{"formula": "Nb2RuMo", "sg": "Pmmm", "xc": "LDA", "DOS near EF (about ±0.2 eV) [states/eV per atom]": 0.744, "average electron speed at the Fermi level [10⁵ m/s]": 4.258}
{"formula": "HfNbSnTi", "sg": "P4mm, #99", "xc": "rVV10", "DOS near EF (about ±0.2 eV) [states/eV per atom]": 0.734, "average electron speed at the Fermi level [10⁵ m/s]": 3.638}
{"formula": "GaLa2Y", "sg": "P4/mmm, #123", "case": "on the lattice of La2YSn", "xc": "SCAN+rVV10", "remark": "doubtful", "DOS near EF (about ±0.2 eV) [states/eV per atom]": 0.967}
{"formula": "GePb", "sg": "P3m1, #156", "xc": "LAK", "DOS near EF (about ±0.2 eV) [states/eV per atom]": 0.359}
{"formula": "C2HfNb2", "sg": "R-3m, #166", "xc": "r2SCAN-L", "DOS near EF (about ±0.2 eV) [states/eV per atom]": 0.268}
{"formula": "NiAs-type scandium monotelluride", "sg": "P63/mmc, #194", "case": "+2% biaxial strain in the (11-20) plane, other dimensions held", "xc": "HISS", "DOS near EF (about ±0.2 eV) [states/eV per atom]": 0.473, "average electron speed at the Fermi level [10⁵ m/s]": 4.933, "strain energy Es [meV atom⁻¹]": 10.58, "average of the two in-plane principal stresses (tension taken as positive) [GPa]": 3.181}
{"formula": "lanthanum nitride", "sg": "P63/mmc, #194", "case": "on the lattice of YN", "xc": "SCAN", "DOS near EF (about ±0.2 eV) [states/eV per atom]": 0.202, "average electron speed at the Fermi level [10⁵ m/s]": 3.617}
{"formula": "IrRu3", "sg": "Pm-3m, #221", "xc": "GGA-PBEsol", "DOS near EF (about ±0.2 eV) [states/eV per atom]": 0.944, "average electron speed at the Fermi level [10⁵ m/s]": 6.260, "direction-averaged Drude plasma frequency [eV]": 9.730, "direction-averaged resistivity scaling figure of merit (ρ0λ) [10⁻¹⁶ Ω m²]": 4.134}